Task: estimate the PET-OMat-S (machine-learned potential) result for Ge substituting for Ga (Ge_Ga) in Ga2SiS (No. 122) (substitution level 1/20).
Answer: energy of substitution 0.9 eV

Q: What does PET-OMat-S (machine-learned potential) give for the (11-20) surface of Mn2ZnC (R-3m) (5.6 Å film)?
A: The surface energy is 2.0 J m⁻².

Q: What does DFT (r2SCAN) give for La2LuScO6 (P-6m2)?
A: The theoretical lowest direct band-gap energy E_dir is 3.836 eV.

Q: What does DFT (r2SCAN) give for Sc2Pd2Sn (No. 127)?
A: The density of states within about 0.4 eV of the Fermi energy is 0.548 states/eV per atom.

Task: estimate the DFT (r2SCAN) result for Te substituting for S in HgZnC4N4S4 (P1) (1 in 8).
Answer: cell parameter along the b axis 8.279 Å, average nearest-neighbor distance at the doped site 2.030 Å and change in cell volume per atom 5.583 %

Q: What does DFT-PBEsol give for the (10-10) surface of PdNi5 (No. 164) (t_film = 6.6 Å)?
A: The net spin moment is 0.7 Bohr magnetons per atom.

Task: estimate the DFT (LDA) result for the (0001) surface of TaIr3 (No. 166) (t_film = 17.8 Å) (remark: doubtful: it includes the strain energy of another functional's geometry).
Answer: surface energy 3.5 J m⁻²

Q: What does r2SCAN+SOC give for ordered Ba0.5Sr0.5Rh3Zn2 (No. 191)?
A: The volume is 18 Å3/atom.

Task: estimate the DFT (r2SCAN) result for ordered CdSi0.75Ge0.25PAs (No. 1).
Answer: volume 23 Å3/atom

Q: What does DFT (r2SCAN) give for Ta substituting for Mo in Mo3Se4 (R-3) (1 in 12)?
A: The theoretical HOMO-LUMO gap is 0.000 eV.

Q: What does DFT (LDA) give for Ag substituting for Si (Ag_Si) (site 2 of 5) in 15R-SiC (No. 160) (substitution level 1/20) (remark: doubtful: the moment doesn't fit the electron count, so bands are partly filled on this k-mesh)?
A: The net μ_spin per cell is 0.867 μ_B and the largest single-site spin moment (m_max) is 0.144 μ_B.

Task: estimate the PBEsol+DMFT result for a neutral Co-on-Hf antisite (Co_Hf) in HfIrCoAl (No. 216) (32-site supercell).
Answer: largest long-lived d-shell local moment in the paramagnetic state 1.507 μ_B and maximum instantaneous local moment of a d shell 1.848 μ_B

Q: What does DFT (r2SCAN) give for a neutral Nb-on-Ru antisite (Nb_Ru) in RuNbO4 (No. 166) (24-site supercell)?
A: The average outward breathing displacement of the defect's nearest neighbours is 0.001 Å and the largest host-atom relaxation distance is 0.038 Å.

Task: estimate the hybrid DFT (HSE06) result for the (110) surface of TiTaNbRu3 (No. 99) (t_film = 8.6 Å) (remark: doubtful).
Answer: density of states within about 0.2 eV of the Fermi energy 0.646 states/eV per atom

Q: What does DFT (r2SCAN) give for Mg3IrAu2 (No. 123)?
A: The cell parameter a is 3.166 Å and the unit-cell parameter c is 9.886 Å.

Task: estimate the DFT (r2SCAN) result for the (110) surface of Ti3Ru2 (No. 123) (t_film = 6.5 Å).
Answer: density of states within about 0.2 eV of the Fermi energy 0.842 states/eV per atom

Q: What does r2SCAN0 give for Al6C3N2 (No. 166) (remark: doubtful)?
A: The theoretical largest energy gap near the Fermi level is 1.309 eV.

Task: estimate the r2SCAN+rVV10 result for Mg substituting for Te (Mg_Te) (6-fold site) in Te4O9 (No. 148) (substitution level 1/8).
Answer: cell parameter a 9.394 Å, unit-cell parameter c 13.93 Å, average bond length at the dopant site (6 nearest neighbors) 2.083 Å and change in cell volume per atom -1.778 %

Q: What does hybrid DFT (HSE06) give for BaCF (C2/m)?
A: The cell parameter a is 7.712 Å, the cell parameter along the b axis is 4.387 Å, the unit-cell parameter c is 7.665 Å, the volumetric mass density is 4.325 g/cc, the mean nearest-neighbour distance is 2.187 Å and the β (conventional cell) is 94.55 deg.

Task: estimate the DFT-PBEsol result for the (100) surface of Nb2Rh (No. 140) (t_film = 12.4 Å).
Answer: density of states within about 0.2 eV of the Fermi energy 1.073 states/eV per atom

Q: What does r2SCAN+SOC give for MgIn3Sn2 (No. 65)?
A: The density of states within about 0.2 eV of the Fermi energy is 0.424 states/eV per atom.

Q: What does r2SCAN+D3(BJ) give for a 2D slab of ordered GaTe0.25S0.75 (No. 8) (1 ML)?
A: The cleaving energy is 0.3 J m⁻².

Q: What does PET-OMat-S (machine-learned potential) give for Nb5Ru3 (No. 65)?
A: The volume is 17 Å3/atom.

Task: estimate the HISS result for a neutral vacant Cl site (Va_Cl) (1-fold site) in FeCl4 (No. 65) (40-site supercell).
Answer: theoretical largest energy gap near the Fermi level 1.006 eV, theoretical HOMO-LUMO gap 1.006 eV, net μ_spin per cell 3 μ_B and largest single-site spin moment (m_max) 4.093 μ_B